Computed values

Q: What does HSE06-D3(BJ)//r2SCAN+rVV10 give for the reaction O-SiHCl2* + H2O2 → O-SiCl2(OH)* + H2O (oxidant's insertion; following O-H* + SiHCl3 → O-SiHCl2* + HCl; the grafted Si is bonded to one O of the surface) on α-cristobalite SiO2(101) with 4.9 single silanols per nm² (1.63 nm² cell)?
A: The computed thin-slab band gap with surface states for the starting surface is 7.79 eV, the energy of the slab's highest occupied state with respect to vacuum prior to reaction is -9.01 eV, the pre-reaction slab LUMO (vs. vacuum) is -1.22 eV, the computed energy gap of the reacted thin slab including surface states once any gaseous product has left is 7.70 eV, the position of the slab's highest filled level on the vacuum scale following the reaction and release of any volatile product is -9.22 eV and the slab LUMO energy relative to vacuum after the reaction step (any gaseous product removed) is -1.52 eV.

Task: estimate the HSE06-D3(BJ)//r2SCAN+rVV10 result for the etch step (*Ge)GeBr3 + HCl(g) → *GeH + GeBr3Cl(g) (HCl breaking the last Ge-Ge back bond; once the site has reacted with 2 Br2) on dimerized Ge(100)-(2×1) with one terminal Ge-Br bond per dimer atom (1.28 nm² cell) (remark: includes the strain of a crowded layer; its k-points omit Γ, so the gap may be too wide; may include the relief of strain in an etched pit; other bonds change too).
Answer: computed thin-slab E_gap incl. surface states after reaction and desorption of any volatile product 1.77 eV, highest occupied orbital energy ε_HOMO of the slab relative to E_vac (post-step, any volatile product removed) -6.36 eV and lowest unoccupied energy level of the slab relative to vacuum after the reaction step and removal of any gaseous product -4.59 eV